DFT results

rev-vdW-DF2 gives the elementary step Ir(hfac)(CO)2* → Ir(CF3C(O)CC(CF3)O)(CO)2* + H* on O-precovered Ir(211) (7.7 O/nm²) (1.82 nm² cell, hfac: hexafluoroacetylacetonate) (remark: the barrier may be far too high, as the path may not begin at the reactant's lowest pose) a C-H distance in the transition state (breaking bond) of 1.70 Å, a magnitude of the transition state's imaginary frequency (rigid slab) of 811 cm-1, a net Bader charge on the adsorbate in the transition state of -0.31 e and a zero-point correction to the forward barrier of -0.21 eV.